{"compound": "GeHf2", "space_group": "I4/mcm, #140", "system": "potassium-on-hafnium substitution, sublattice concentration 1/16", "method": "OFR2", "remark": "doubtful: it includes the strain energy of another functional's geometry", "substitution energy [eV]": 5.13}
{"compound": "CuGaU", "space_group": "P6_3/mmc, #194", "method": "LDA", "remark": "doubtful: it includes the strain energy of another functional's geometry", "energy of formation [eV/atom]": -0.01}
{"compound": "Al7InP8", "space_group": "P-3m1, #164", "method": "PET-OMat-S (machine-learned potential)", "volume [Å³/atom]": 16.9}
{"compound": "IO2", "space_group": "P2_1/c, #14", "system": "neutral missing iodine atom (4-fold site), 24-atom simulation cell", "method": "PBEsol+D3(BJ)", "net spin moment of the cell [μB]": 1, "largest spin moment on one atom [μB]": 0.239}
{"compound": "Ti2Pd5", "space_group": "C2/c", "method": "HSE", "calculated band gap [eV]": 0.00}
{"compound": "CrHfN3Nb", "space_group": "C2/m, #12", "method": "GGA-PBEsol", "remark": "not the ground state", "mean distance from Nb to its 6 nearest neighbours [Å]": 2.196}
{"compound": "BiInRh (110)", "space_group": "F-43m, #216", "system": "film thickness 16.0 Å", "method": "GGA-PBEsol", "density of states within about 0.2 eV of the Fermi level [states/eV per atom]": 0.487}
{"compound": "Pb2SrTe3", "space_group": "P-3m1, #164", "method": "MACE-MPA-0 (machine-learned potential)", "bulk modulus [GPa]": 37}
{"compound": "CrNb5 (010)", "space_group": "Cmmm, #65", "system": "film thickness 13.4 Å", "method": "r²SCAN", "density of states within about 0.2 eV of the Fermi level [states/eV per atom]": 1.146}
{"compound": "GeNbTi (10-10)", "space_group": "P-62m, #189", "system": "film thickness 11.9 Å", "method": "MACE-MPA-0 (machine-learned potential)", "surface energy [J/m2]": 2.13}
{"compound": "HfO8Ti2V", "system": "slab cut parallel to the (001) plane, film thickness ~10 Å, plane indexed on the ordered lattice", "method": "HSE", "largest spin moment on one atom [μB]": 0.842}
{"compound": "ISbZn", "space_group": "Cmcm, #63", "system": "2D sheet, 2-layer", "method": "r2SCAN+D3(BJ)", "ionization energy [eV]": 4.97}
{"compound": "MgTi5 (11-20)", "space_group": "P-6m2, #187", "system": "film thickness 4.4 Å", "method": "r²SCAN", "surface energy [J/m2]": 1.77}
{"compound": "GaSc2Zn", "space_group": "P4/mmm, #123", "system": "lithium-on-gallium substitution, sublattice concentration 1/8", "method": "r²SCAN", "substitution energy [eV]": 1.34}
{"compound": "CN5Ta5V", "space_group": "P3m1, #156", "system": "tungsten-on-vanadium substitution, sublattice concentration 1/4", "method": "TM", "remark": "doubtful: it includes the strain energy of another functional's geometry", "substitution energy [eV]": 1.22}
{"compound": "Br2HY", "space_group": "R3m, #160", "method": "r2SCAN+D3(BJ)", "lattice constant a [Å]": 3.816, "lattice constant c [Å]": 21.09}